First-principles data

AlPu₃ (P4mm), +3.6% biaxial strain in the (001) plane, other dimensions held / r2SCAN / electronic density of states near the Fermi level (within about 0.4 eV) 1.442 states/eV per atom / max. atomic spin moment m_s 4.704 Bohr magnetons
Al₃Ga₃N₄P₂ (P3m1) / HSE06 / electronic density of states near the Fermi level (within about 0.4 eV) 0.024 states/eV per atom
TaB12 (Fm-3m) / HSE06 / electronic density of states near the Fermi level (within about 0.4 eV) 0.105 states/eV per atom
Al₂N₃Ti (Cmmm) / PBEsol / electronic density of states near the Fermi level (within about 0.4 eV) 0.197 states/eV per atom / polycrystalline shear modulus in the Voigt-Reuss-Hill approximation 203.4 GPa / E_VRH 487.6 GPa / Poisson's ratio ν_H in the Hill approximation 0.199 / longitudinal sound speed in the polycrystalline material 10.89 km s⁻¹ / transverse elastic wave velocity in the polycrystal 6.678 km s⁻¹
Au₇In₂Pd₂ (C2/m) / PBEsol / electronic density of states near the Fermi level (within about 0.4 eV) 0.385 states/eV per atom
Ga₂GeIn₂Se₆Sn (Amm2) / HSE06 / electronic density of states near the Fermi level (within about 0.4 eV) 0.303 states/eV per atom
CaNi2Pd2Ga6 (Amm2) / r2SCAN / electronic density of states near the Fermi level (within about 0.4 eV) 0.358 states/eV per atom
SnPtS2Te2 (Imm2), -1% uniaxial strain along [010] / WC / electronic density of states near the Fermi level (within about 0.4 eV) 0.239 states/eV per atom
CN₅Zr₆ (C2/m), +2% uniaxial strain along [010], other dimensions held / vdW-DF2 / electronic density of states near the Fermi level (within about 0.4 eV) 0.325 states/eV per atom / strain-induced change in total energy 6.085 meV atom⁻¹ / uniaxial stress (+ tensile, − compressive) 7.188 GPa
CuGa₂MnPd₄ (P4/mmm), at 6 GPa / LDA / electronic density of states near the Fermi level (within about 0.4 eV) 0.413 states/eV per atom / max. atomic spin moment m_s 3.429 Bohr magnetons
Al₃Co₂Fe (I4/mmm), I4/mmm order with 56% unlike pairs / LDA / electronic density of states near the Fermi level (within about 0.4 eV) 0.676 states/eV per atom / energy relative to the ordered P4/mmm structure -7.143 meV atom⁻¹
Ba₂CoCuN₂ (Pmmm) / r2SCAN / electronic density of states near the Fermi level (within about 0.4 eV) 0.339 states/eV per atom / spin polarisation in the vicinity of the Fermi level -8.32 % / max. atomic spin moment m_s 1.437 Bohr magnetons
Fe₄NbPt₂Ta (P4/mmm), no spin / r2SCAN / electronic density of states near the Fermi level (within about 0.4 eV) 1.068 states/eV per atom / ΔE relative to the FM-initialized calculation 413.5 meV per Fe atom
Al₃Hf₂Mn₄ (P-3m1), no spin / MS-B86bl / electronic density of states near the Fermi level (within about 0.4 eV) 1.298 states/eV per atom
VSn2PtS8 (P2/m), -1.2% uniaxial strain along [100] / OFR2 / electronic density of states near the Fermi level (within about 0.4 eV) 0.292 states/eV per atom / spin polarisation in the vicinity of the Fermi level 55.04 % / max. atomic spin moment m_s 1.176 Bohr magnetons
AuCoNi₈V₂ (P-4m2) / MVS (remark: doubtful) / electronic density of states near the Fermi level (within about 0.4 eV) 1.070 states/eV per atom / spin polarisation in the vicinity of the Fermi level -50.57 % / max. atomic spin moment m_s 1.992 Bohr magnetons
CoFeTi₁₀ (I4/mmm) / PBEsol / electronic density of states near the Fermi level (within about 0.4 eV) 1.304 states/eV per atom
Mn5Co6Ge (Immm) / PBEsol / electronic density of states near the Fermi level (within about 0.4 eV) 0.655 states/eV per atom / spin polarisation in the vicinity of the Fermi level 77.29 % / polycrystalline shear modulus in the Voigt-Reuss-Hill approximation 114.7 GPa / E_VRH 294.1 GPa / max. atomic spin moment m_s 2.792 Bohr magnetons / Poisson's ratio ν_H in the Hill approximation 0.282
CdInPt₁₀ (Cmmm) / PBEsol / electronic density of states near the Fermi level (within about 0.4 eV) 0.857 states/eV per atom
IrO₄W (I4₁md), +1.6% uniaxial strain along [100], other dimensions held / r2SCAN / electronic density of states near the Fermi level (within about 0.4 eV) 0.472 states/eV per atom / uniaxial stress (+ tensile, − compressive) 7.156 GPa
BaRhPO6 (P-31c) / MS0 / electronic density of states near the Fermi level (within about 0.4 eV) 0.545 states/eV per atom
O₁₂ReW₃ (I4mm) / WC / electronic density of states near the Fermi level (within about 0.4 eV) 0.144 states/eV per atom
4Hc-Se₂Ta / vdW-DF2 / electronic density of states near the Fermi level (within about 0.4 eV) 0.721 states/eV per atom
β-tungsten oxide (O₂₉W₁₀), +1.2% shear strain between [001] and [010] / r²SCAN+SOC / electronic density of states near the Fermi level (within about 0.4 eV) 0.108 states/eV per atom